An In atom (bonded to 5 O; to 6 O without the defect; 2.39 Å from the defect) at an O vacancy (charge 0; the missing O was bonded to 3 In; nearest metals In at 1.7 Å, In at 2.1 Å, In at 2.4 Å, Ga at 2.9 Å and Ga at 3.5 Å) in a-InGaZnO4 obtained at a quenching rate of 3 K ps⁻¹ was studied in HSE06 on r2SCAN geometries (remark: such values missed their lab check, which had only other elements; a learned potential made the glass), where its quadrupole coupling C_Q of ¹¹⁵In equals 408 MHz.